First-principles data

Compound & Space group & Method & Remark & Result \\
\hline
Fe7InN2 (iron indium nitride) & P4/mmm, #123 & MACE-MPA-0 (machine-learned potential) & - & bulk modulus 168 GPa \\
V6W & R-3 & PET-OMAD-S (machine-learned potential) & without LO-TO splitting & highest Γ-point phonon frequency 255 1/cm \\